Simulation summary

With r2SCAN on r2SCAN+rVV10 geometries, we obtain for a C atom (in a molecule with no bond to the surface; bonded to H, 2 C and Ru; C-C 1.43 to 1.51 Å, C-Ru 2.24 Å; one of 2 alike) of intact adsorbed tricarbonyl(1,3-cyclohexadiene)ruthenium on am-Al2O3 with a surface OH concentration of 7.2 per nm² (θ = 0.90 nm⁻²) (remark: one small patch, and a learned potential made the glass; the surface is metastable, as it has a lower form) a ground-state Bader charge of C of -0.09 e, a Bader charge of C with the core hole (hole charge included) of -1.13 e and an increase in the adsorbate's Bader electron population with the core hole (an overestimate of the charge transfer) of 0.06.
Calculations on a C atom (bonded to 2 O, and to O of the surface) of intact adsorbed CO2 on hydroxylated monoclinic HfO2(001), with 7.6 bridging OH per nm² (coverage 0.95 per nm²) with r2SCAN on r2SCAN+rVV10 geometries (remark: a bond of the surface opens) yield a ground-state Bader charge of C of 2.25 e, a Bader charge of C with the core hole (hole charge included) of 0.98 e and an increase in the adsorbate's Bader electron population with the core hole (an overestimate of the charge transfer) of 0.95.